DFT results

* Cu5InGe (P4/mmm): DFT (r2SCAN) width of the hyperbolic frequency range 0.00 eV, average interband ε₂ between 800 and 2500 nm 18
* Hf10NiSnSb4 (I422): DFT (r2SCAN) width of the hyperbolic frequency range 0.00 eV, average interband ε₂ between 800 and 2500 nm 40
* CaMgPt2Ge2 (P-3m1): DFT (r2SCAN) width of the hyperbolic frequency range 0.49 eV, average interband ε₂ between 800 and 2500 nm 18
* Mg2PdIn2 (I41/amd): DFT (r2SCAN) width of the hyperbolic frequency range 0.00 eV, average interband ε₂ between 800 and 2500 nm 37